Task: estimate the DFT-HSE06 result for tetragonal Rh6Mg4InGa (I4/mmm).
Answer: ΔH_f -0.72 eV per atom

Q: What does DFT-PBEsol give for monoclinic In6Ga2Bi (C2/m)?
A: The a is 10.70 Å, the lattice parameter b is 4.694 Å, the lattice constant c is 9.766 Å, the density ρ is 7.750 g/cm³, the mean nearest-neighbour distance is 3.109 Å and the angle β between the conventional lattice vectors a and c is 115.0 °.

Q: What does HISS give for monoclinic Ti3Si5Ge (C2)?
A: The density of electronic states g(E) within roughly 0.4 eV on either side of the Fermi level is 0.291 states/eV per atom and the formation energy referenced to the P6222 phases of TiSi2 and TiGe2 is 11.50 meV per atom.

Task: estimate the DFT-r2SCAN result for cubic Ni2SnS4 (Fd-3m).
Answer: density ρ 4.760 g/cm³, mean nearest-neighbour distance 2.368 Å, a 10.06 Å and average distance from Sn to its 4 nearest neighbors 2.488 Å

Task: estimate the HISS result for O substituting for S (next to 2 Cu and 2 Ge) in Cu2GeS3 (Imm2) (1 in 15).
Answer: density of electronic states g(E) within roughly 0.4 eV on either side of the Fermi level 0.008 states/eV per atom

Task: estimate the DFT-PBEsol result for neutral V_{O} (site 4 of 7) in monoclinic Al2GeSiO7 (Cc) (supercell size: 44 atoms, reference: pure elements).
Answer: formation enthalpy 4.78 eV

Task: estimate the mBEEF result for the (010) surface of InAl3As3Sb (Cm) (10.4 Å film).
Answer: ionization potential 5.57 eV

Q: What does vdW-DF2 give for tetragonal Ta5W4Ru (P4/mmm)?
A: The density of electronic states g(E) within roughly 0.4 eV on either side of the Fermi level is 0.581 states/eV per atom.

Task: estimate the DFT-HSE06 result for the (10-10) surface of WMoRu6 (P-3m1) (9.4 Å film) (remark: doubtful: it includes the strain energy of another functional's geometry).
Answer: surface energy 3.12 J m⁻²

Q: What does HSEsol give for zinc metagermanate ilmenite?
A: The theoretical smallest direct gap is 4.546 eV.

Task: estimate the OFR2 result for Fe2CoGe (F-43m) (remark: doubtful: it includes the strain energy of another functional's geometry).
Answer: ΔH_f -0.16 eV per atom

Task: estimate the MACE-MPA-0 (machine-learned potential) result for monoclinic AgInSn (P2/m) (remark: without LO-TO splitting).
Answer: highest optical phonon frequency at Γ 120 1/cm

Q: What does r2SCAN+SOC give for the (10-10) facet of hexagonal Ta2PdAl3 (P63/mmc) (13.4-Å-thick slab)?
A: The work function is 4.21 eV.

Q: What does HSEsol give for the (10-10) facet of trigonal Mn2Ga2Si (P-3m1) (10.4-Å-thick slab) (remark: doubtful: it includes the strain energy of another functional's geometry)?
A: The surface energy is 1.16 J m⁻².

Task: estimate the DFT-PBEsol result for the (11-20) surface of Ba4IrCuZn2 (P-6m2) (11.1 Å film).
Answer: density of electronic states g(E) within roughly 0.2 eV on either side of the Fermi level 0.701 states/eV per atom

Task: estimate the DFT-r2SCAN result for β-PdCu.
Answer: a 2.980 Å
In experiments on it, a = 2.956 Å (CsCl type).

Task: estimate the DFT-r2SCAN result for monoclinic Mn4ZnGa19 (Cm).
Answer: density of electronic states g(E) within roughly 0.4 eV on either side of the Fermi level 0.446 states/eV per atom, spin polarization near the Fermi level -42.90 % and largest single-site spin moment (m_max) 2.970 μ_B

Q: What does DFT-HSE06 give for tetragonal Zr2TaSi2 (P4/mbm)?
A: The bulk modulus B is 171 GPa.

Task: estimate the DFT-PBEsol result for the (001) facet of orthorhombic SrPd5Bi2 (Immm) (5.7-Å-thick slab).
Answer: work function 4.20 eV

Q: What does DFT (LDA) give for neutral Li_{i} in rhombohedral TiBiAl2O6 (R3) (supercell size: 40 atoms, reference: pure elements) (remark: doubtful: it includes the strain energy of another functional's geometry)?
A: The formation enthalpy is 0.83 eV.

Q: What does DFT-r2SCAN give for N_{O} (next to 2 Bi and 1 In) in monoclinic InBiO4 (P2/c) (sublattice concentration 1/16)?
A: The net spin magnetic moment per cell is 1 μ_B and the largest single-site spin moment (m_max) is 0.842 μ_B.

Q: What does r2SCAN+D3(BJ) give for a sheet of B2S2O9 (C2) (1 layer)?
A: The ionization potential is 9.97 eV.

Q: What does DFT (LDA) give for tetragonal CaRuNiGa2 (I-4m2) (remark: doubtful: it includes the strain energy of another functional's geometry)?
A: The ΔH_f is -0.39 eV per atom.

Task: estimate the DFT-HSE06 result for In_{Sn} (site 2 of 2) in monoclinic PbSn2HgTe4 (P2/m) (25% In-doped).
Answer: density of electronic states g(E) within roughly 0.4 eV on either side of the Fermi level 0.287 states/eV per atom